Simulation summary

compound  symmetry  case  theory  remark  substitutional energy [eV]
cubic barium metastannate  -  Si replacing Sn, 1 of 8 replaced  PET-OMat-S+D3(BJ) (machine-learned potential)  -  -1.38
IrLa  P63/mmc, hexagonal  Y replacing La, 1 of 16 replaced  hybrid DFT (HSE06)  -  0.00
r-Al2Ti  -  Mo replacing Al (next to 8 Al and 4 Ti), 1 of 16 replaced  r²SCAN+rVV10  -  0.70
GaIn3As3Sb  R3m, rhombohedral  Ge replacing Ga, 1 of 4 replaced  PET-OMat-S (machine-learned potential)  -  0.62
AcCsS2  R-3m, rhombohedral  Cl replacing S, 1 of 14 replaced  hybrid DFT (HSE06)  doubtful: it includes the strain energy of another functional's geometry  0.75
Ba2ZnO3  C2/c  Co substituting for Zn, 1 in 4  DFT (PBEsol)  -  1.71
Ag3Pd  P63/mmc, hexagonal  Li replacing Ag, 1 of 18 replaced  hybrid DFT (HSE06)  -  -0.66
SnSSe  P63mc  Cl substituting for S, 1 in 8  MACE-MPA-0+D3(BJ) (machine-learned potential)  -  -0.61
MnCrCaP2  I-4m2, tetragonal  Na replacing Ca, 1 of 5 replaced  MS-B86bl  doubtful: it includes the strain energy of another functional's geometry  1.52
Sn2ZrHfSe8  P-3m1, trigonal  P replacing Se (site 2 of 4), 1 of 24 replaced  r²SCAN+D3(BJ)  doubtful  2.14
TiPd9Al2  P4/mmm  Pt substituting for Pd (site 3 of 4), 1 in 36  r²SCAN-L  doubtful: it includes the strain energy of another functional's geometry  -0.14
YNiIn  P31m  Sc substituting for Y, 1 in 9  PET-MAD-S 1.6 (machine-learned potential)  -  0.22